First-principles data

Within rev-vdW-DF2, the loss of one O atom from adsorbed CH₃C(O)CC(CH₃)O to the Al/Ni-terminated NiAl(110) surface, leaving CH₃CCC(CH₃)O* and O* (remark: not checked against measurements) is found to have a ΔE_r (each adsorbed species calculated separately) of -0.26 eV.
cyclo[CH₂CH₂CH₂CH₂CH]* → cyclo[CH₂CH₂CH₂CHCH]* + H* on Mo(111) was studied in r2SCAN+rVV10//rev-vdW-DF2 (remark: not checked against measurements), where its ΔE_r (each adsorbed species calculated separately) equals -0.66 eV.
Within HSE06-D3(BJ)//r2SCAN+rVV10, the etch step (*Si)SiCl3 + Cl(g) → *Si• + SiCl4(g) (Cl• breaking the last Si-Si back bond) on Si(111) whose top-layer Si atoms each carry one H (1.15 nm² cell) (remark: not checked against measurements; without the halogen atom's spin-orbit coupling) is found to have a ΔE_r from isolated reactants to desorbed products of -1.31 eV and a ΔE_rxn (separated reactants → adsorbed products, before desorption) of -1.80 eV.
The reaction OH* + FC6H4NH2 → C6H5FN* + H2O on amorphous HfO₂ surface with an OH density of 6.7 nm⁻² (1.19 nm² cell) was studied in HSE06-D3(BJ)//r2SCAN+rVV10 (remark: not checked against measurements; one patch of a glass that a learned potential made), where its ΔE_r for forming the adsorbed products from the non-interacting reactants equals -0.48 eV, its overall energy change of reaction from isolated reactants to isolated products equals 0.39 eV, its energy of the separated products relative to the separated reactants, with surface annealing equals 0.04 eV and its gaseous product desorption energy equals 0.87 eV.
Within rev-vdW-DF2, the CH₂C(CH₂)NCHC* → CH₂C(CH₂)N* + CHC* step on the Ni-terminated (100) facet of δ-Ni₂Si, indexed with b < a < c (remark: not checked against measurements; the surface itself rearranges) is found to have a ΔE_r (each adsorbed species calculated separately) of 0.18 eV.
Within RPBE//rev-vdW-DF2, the reaction BHBr* → BBr* + H* on W(110) (remark: not checked against measurements) is found to have a ΔE_r (each adsorbed species calculated separately) of -0.25 eV.
Within RPBE//r2SCAN+rVV10, the reaction N-H* + HfCl4 → N-HfCl3* + HCl (first ligand exchange) on β-Si₃N₄(0001) surface with 6.0 NH₂/nm² and 6.0 NH/nm² (1.50 nm² cell) (remark: not checked against measurements) is found to have a reaction energy after desorption of the gaseous product, relative to the separated reactants of 0.83 eV, a reaction energy at the most stable site found, from separated reactants to separated products of 0.59 eV, a ΔE_rxn from the separated reactants to the adsorbed products, prior to desorption of 0.87 eV and a ΔE_des of the gaseous product of -0.04 eV.
The reaction PhNMe2 → C8H10N* + H* (by C-H scission, on the surface's metal atoms; PhNMe2 = N,N-dimethylaniline) on TiN (100), bare (1.16 nm² cell) was studied in rev-vdW-DF2//r2SCAN+rVV10 (remark: not checked against measurements), where its reaction energy with the products still adsorbed and the surface annealed, referenced to the separated reactants equals -0.12 eV.
Within HSE06-D3(BJ)//r2SCAN+rVV10, the reaction Si-H* + SiMe3(NMe2) → Si-SiMe3* + HNMe2 (SiMe3(NMe2) = (dimethylamino)trimethylsilane) on H/Si₀.₅Ge₀.₅(100)-(2×1) (two H per dimer, one on each atom) (1.22 nm² cell) (remark: not checked against measurements; one random arrangement of the alloy) is found to have a ΔE_r for forming the adsorbed products from the non-interacting reactants of -0.52 eV, an overall energy change of reaction from isolated reactants to isolated products of -0.17 eV and a gaseous product desorption energy of 0.35 eV.
the loss of one Cl atom from adsorbed NiCl₂ to the Ni/Si-terminated NiSi(111) surface, leaving NiCl* and Cl* was studied in rev-vdW-DF2 (remark: this method puts whole depositions too far uphill), where its ΔE_r (each adsorbed species calculated separately) equals -0.75 eV.
Within HSE06-D3(BJ)//r2SCAN+rVV10, the reaction WF6 → WF5* + F* (opening one of the surface's Si-O bonds) on model SiOCH: methylated a-SiO₂, 2.8 Si-CH₃ nm⁻², 1.4 OH nm⁻² (1.45 nm² cell) (remark: not checked against measurements; one patch of a glass that a learned potential made; the slab may have a lower form) is found to have a ΔE_r for forming the adsorbed products from the non-interacting reactants of 0.11 eV.
Within RPBE//rev-vdW-DF2, the reaction SiCl2CH3* → CH3* + SiCl2* on Si-terminated ZrSi2(021) (axes c < a < b) (remark: not checked against measurements) is found to have a ΔE_r (each adsorbed species calculated separately) of -0.22 eV.
Within RPBE//r2SCAN+rVV10, the etch step CCl4(g) → CCl3 (on 4 Cu) + Cl (on 4 Cu), where the CCl3 is held only through its Cl, with no bond from its C to the surface (CCl4 breaking its C-Cl bond) on bare Cu(100) (1.01 nm² cell) (remark: not checked against measurements; a far lower form of the product probably exists) is found to have a reaction energy relative to the separated reactants of -0.19 eV.
The etch step *AuCl2 + *Cl → AuCl3(g) (the Au is an adatom, and takes Cl from the terrace) on Au(111) with 3.4 Cl per nm² on its terrace (1.16 nm² cell) was studied in RPBE//r2SCAN+rVV10 (remark: not checked against measurements), where its net reaction energy after product desorption equals 1.66 eV, its ΔE_rxn before desorption of the products equals 0.66 eV and its energy change on desorption of the gaseous product equals 1.00 eV.
Within optB88-vdW//rev-vdW-DF2, ScBr₃* + AlCl₂* → AlBrCl₂* + ScBr₂* on Al₃Sc(111) (Al/Sc termination) (remark: this method puts whole depositions too far uphill) is found to have a ΔE_r (each adsorbed species calculated separately) of 0.88 eV.
Within RPBE//rev-vdW-DF2, the surface step CoCl* + H* → Co* + HCl* on a Co(0001) surface (remark: this method puts whole depositions too far uphill) is found to have a ΔE_r (each adsorbed species calculated separately) of 1.79 eV.